Simulation summary

Calculations on Hf incorporated on the Al sublattice adjacent to Ti incorporated on the Al sublattice in wurtzite AlN (charge 0, spin 1, about C1 symmetry, nucleus: N with 2 Al at 1.82 to 1.85 Å, 1 Hf at 2.02 Å and 1 Ti at 2.02 Å, 2.02 Å from the atom with the most spin) with HSE06 yield an isotropic ¹⁴N hyperfine coupling a of -2.19 MHz, an axial ¹⁴N hyperfine coupling b (A∥ = a + 2b) of -0.95 MHz, a net spin on the atom (in its Voronoi cell) of 0.071 electrons, a net s spin on the atom (in its PAW sphere) of -0.001 electrons and a net p spin on the atom (in its PAW sphere) of 0.008 electrons.